First-principles data

compound  symmetry  system  theory  remark  result
LaCo3Pd2  Cmmm  -3% uniaxial strain along [010]  r2SCAN+SOC  -  near-Fermi-level density of states (DOS, window half-width ≈ 0.2 eV) 0.814 states/eV per atom; maximum local spin moment 1.898 Bohr magnetons; largest magnitude of the atomic orbital moment μL 0.077 Bohr magnetons
molybdenum mononitride  P6₃/mmc, #194  uniaxial [0001] strain of +1.5%, laterally clamped  AM05  -  near-Fermi-level density of states (DOS, window half-width ≈ 0.2 eV) 0.383 states/eV per atom; E_strained − E_unstrained 5.384 meV per atom; uniaxial stress (tension positive) 12.03 GPa
CuZn₂Ga  P4/mmm, #123  -  HSE06 hybrid DFT  -  near-Fermi-level density of states (DOS, window half-width ≈ 0.2 eV) 0.212 states/eV per atom
InBSb₂  P4̄m2, #115  -  GGA-PBEsol  -  near-Fermi-level density of states (DOS, window half-width ≈ 0.2 eV) 0.134 states/eV per atom; isotropic shear modulus μ (Hill approximation) 28.01 GPa; isotropic Young's modulus in the Voigt–Reuss–Hill (VRH) scheme 73.04 GPa; stiffness matrix element C11 95.80 GPa; stiffness matrix element C12 36.93 GPa; stiffness matrix element C13 47.31 GPa
Zr₂AgAuZn₂  P6̄m2, #187  pressurized to 2.5 GPa  HISS  -  near-Fermi-level density of states (DOS, window half-width ≈ 0.2 eV) 0.512 states/eV per atom
CsCl-type ScPt  -  -  DFT-LDA  -  near-Fermi-level density of states (DOS, window half-width ≈ 0.2 eV) 0.636 states/eV per atom; average vF 6.924 10⁵ m/s
hcp elemental silver  P6₃/mmc, #194  strained +2.25% in shear between [0001] and [112̄0]  HSE12s  -  near-Fermi-level density of states (DOS, window half-width ≈ 0.2 eV) 0.252 states/eV per atom; average vF 14.63 10⁵ m/s; E_strained − E_unstrained 0.157 meV per atom; shear component of the stress tensor 0.345 GPa
TaRhCoZn  I4̄m2, #119  pressurized to 5 GPa  r2SCAN-L  -  near-Fermi-level density of states (DOS, window half-width ≈ 0.2 eV) 0.364 states/eV per atom; average vF 5.225 10⁵ m/s
HfPdGeSi  Pmn2₁, #31  -  HSE12  -  near-Fermi-level density of states (DOS, window half-width ≈ 0.2 eV) 0.273 states/eV per atom
A15 Ti₃Ir  Pm3̄n, #223  -  HSE12s  -  near-Fermi-level density of states (DOS, window half-width ≈ 0.2 eV) 0.899 states/eV per atom
V₃Nb₃Pt₂  Pmm2, #25  -  HSE06 hybrid DFT  -  near-Fermi-level density of states (DOS, window half-width ≈ 0.2 eV) 0.858 states/eV per atom
Ti₂RhPtGa₂  P6̄m2, #187  -  rVV10  -  near-Fermi-level density of states (DOS, window half-width ≈ 0.2 eV) 0.642 states/eV per atom
Ti₂Nb₄C₃  P3̄m1, #164  -  BLYP  -  near-Fermi-level density of states (DOS, window half-width ≈ 0.2 eV) 0.874 states/eV per atom
tin(II) selenide  R3̄m, #166  using the GeSe cell parameters  r2SCAN+rVV10  -  near-Fermi-level density of states (DOS, window half-width ≈ 0.2 eV) 0.275 states/eV per atom; average vF 5.930 10⁵ m/s
ordered Ir₃Si₀.₅Ge₀.₅  I4̄2m, #121  ε_[001] = +2.25%, uniaxial  r2SCAN+SOC  -  near-Fermi-level density of states (DOS, window half-width ≈ 0.2 eV) 0.535 states/eV per atom; E_strained − E_unstrained 7.797 meV per atom; uniaxial stress (tension positive) 7.881 GPa
La₂Ru₃Pt  R3̄m, #166  -  r2SCAN meta-GGA  -  near-Fermi-level density of states (DOS, window half-width ≈ 0.2 eV) 0.608 states/eV per atom
ScInZr₂O₄  Cmmm, #65  -  HISS  -  near-Fermi-level density of states (DOS, window half-width ≈ 0.2 eV) 0.285 states/eV per atom
Mo2H  C2/m  on the lattice of V2H  r2SCAN+SOC  -  near-Fermi-level density of states (DOS, window half-width ≈ 0.2 eV) 0.662 states/eV per atom; average vF 5.441 10⁵ m/s
infinite-layer SrCuO₂  P4/mmm, #123  strained +6.75% in shear between [110] and [001]  HSE06 hybrid DFT  -  near-Fermi-level density of states (DOS, window half-width ≈ 0.2 eV) 0.140 states/eV per atom; E_strained − E_unstrained 9.532 meV per atom; shear component of the stress tensor 3.441 GPa
Ti₂NbIr  Ama2, #40  -  HSE06 hybrid DFT  -  near-Fermi-level density of states (DOS, window half-width ≈ 0.2 eV) 0.641 states/eV per atom
AgCuAl₆  Fm3̄m, #225  -  r2SCAN meta-GGA  doubtful  near-Fermi-level density of states (DOS, window half-width ≈ 0.2 eV) 0.398 states/eV per atom
tantalum digermanide  Fddd, #70  -  GGA-PBEsol  -  near-Fermi-level density of states (DOS, window half-width ≈ 0.2 eV) 0.393 states/eV per atom; Drude ħω_p (rms average over x, y and z) 4.632 eV; direction-averaged ρλ 14.15 10⁻¹⁶ Ω m²
yttrium nickelate  R3̄c, #167  -  PBEsol+U  -  near-Fermi-level density of states (DOS, window half-width ≈ 0.2 eV) 0.335 states/eV per atom
scandium monoselenide  P6₃mc, #186  -  r2SCAN meta-GGA  -  near-Fermi-level density of states (DOS, window half-width ≈ 0.2 eV) 1.651 states/eV per atom; average vF 1.464 10⁵ m/s; Drude ħω_p (rms average over x, y and z) 2.578 eV; basal-plane Drude plasma energy ħω_p 2.315 eV; c-axis Drude plasma frequency 3.036 eV; direction-averaged ρλ 12.66 10⁻¹⁶ Ω m²
Sn₅C₃  R3m, #160  -  rev-vdW-DF2  -  near-Fermi-level density of states (DOS, window half-width ≈ 0.2 eV) 0.208 states/eV per atom
Co3GeAl2  P4/mmm  -  GGA-PBEsol  -  near-Fermi-level density of states (DOS, window half-width ≈ 0.2 eV) 0.486 states/eV per atom; spin polarization ratio near the Fermi energy 39.73 %; maximum local spin moment 0.545 Bohr magnetons
V₃Cu  Cmmm, #65  -  r2SCAN meta-GGA  -  near-Fermi-level density of states (DOS, window half-width ≈ 0.2 eV) 0.883 states/eV per atom; average vF 3.413 10⁵ m/s
1T-silicon ditelluride  -  ε_[112̄0] = +1%, uniaxial  BEEF-vdW  doubtful  near-Fermi-level density of states (DOS, window half-width ≈ 0.2 eV) 0.466 states/eV per atom
Sb₃Ga₂N₄As  R3m, #160  -  r2SCAN meta-GGA  -  near-Fermi-level density of states (DOS, window half-width ≈ 0.2 eV) 0.238 states/eV per atom
In₄SnSb  P4/mmm, #123  -  MS-PBEl  -  near-Fermi-level density of states (DOS, window half-width ≈ 0.2 eV) 0.499 states/eV per atom
ThSi2-type yttrium disilicide  -  +1% equibiaxial strain in (001)  rev-vdW-DF2  -  near-Fermi-level density of states (DOS, window half-width ≈ 0.2 eV) 0.419 states/eV per atom; E_strained − E_unstrained 0.898 meV per atom; average in-plane stress (σxx + σyy)/2 (tensile > 0) 0.625 GPa
TaZr₂Mn  Immm, #71  -  r2SCAN+rVV10  -  near-Fermi-level density of states (DOS, window half-width ≈ 0.2 eV) 0.882 states/eV per atom; average vF 3.593 10⁵ m/s